First-principles data

[PET-MAD-S 1.6+D3(BJ) (machine-learned potential)] rhombohedral aluminum carbide, (11-20) surface, d_slab = 5.0 Å: surface energy per unit area = 2.3 J m-2
[rev-vdW-DF2] Ir3Al (Pm-3m), neutral Ir-on-Al antisite, 32-atom cell: density of electronic states g(E) within roughly 0.4 eV on either side of the Fermi level = 0.854 states/eV per atom
[SevenNet-l3i5+D3(BJ) (machine-learned potential)] tetragonal TiHfPbCaO6 (I-4) (remark: doubtful: the cell and its end members may not have kept one structure): enthalpy of mixing ΔH_mix from the I-42m end members CaPbTi2O6 and CaPbHf2O6 = 6.686 meV per atom
[r2SCAN+D3(BJ)] gamma-indium monoselenide (R3m), isolated sheet, 1L: ionization energy = 6.3 eV
[WC] Nb (Im-3m), (001) surface, 14.7 Å film (remark: doubtful: it includes the strain energy of another functional's geometry): surface energy per unit area = 2.6 J m-2; vs experiment: Nb (Im-3m): mean surface energy 2.1 J/m² (high temperature, near melting point)
[PBEsol] ZnO, (100) film, about 11 Å thick, with Cd for the outermost Zn: avg. NN distance rNN = 1.945 angstrom, distance between the outermost atomic planes = 9.651 angstrom, distance from a substituted site to the nearest host atom in the film = 2.045 angstrom
[LDA] rhombohedral Sn2S3Te (R-3m), P dopant on a S site, sublattice concentration 1/12: energy of substitution = 1.7 eV
[PBE+D3] Au4Ag (C2/m), (001) surface, 12.3 Å film: electron work function = 4.9 eV
[r2SCAN] monoclinic Cd4SeTe3 (Cm): mean atomic volume = 34 Å^3/atom
[PBE+D3(BJ)] monoclinic TiHf3S8 (P2/m), isolated sheet, N = 2 layers: energy of cleavage = 0.4 J m-2
[LDA] beta-tin (I41/amd), (110) surface, d_slab = 16.5 Å: electron work function = 4.6 eV; vs experiment: Sn (I41/amd): work function 4.38 eV (average of many determinations)
[PBEsol] D023 zirconium trialuminide, neutral Zr-on-Al antisite defect (site 1 of 3), Al-rich limit, 40-atom supercell: ΔEf = 3.8 eV
[LDA] CuPt-type GaInAs2, (11-20) surface, d_slab = 8.4 Å: electron affinity (EA) = 4.0 eV
[MACE-MPA-0+D3(BJ) (machine-learned potential)] orthorhombic MoW3S8 (Pmm2), neutral S-on-W antisite defect (site 1 of 3), 24-atom host supercell, chemical potentials taken from the elemental phases: ΔEf = 5.1 eV
[PBEsol] Sn4S5Te2Se, isolated sheet (remark: doubtful: it includes the strain energy of another functional's geometry): ΔE_mix vs. isostructural 2D Sn4S5Se3 and 2D Sn4S5Te3 = 9.345 meV per atom
[HSE06@PBE] orthorhombic SnHfS4 (Imma), (110) surface, d_slab = 7.7 Å: calculated minimum direct band gap = 1.816 eV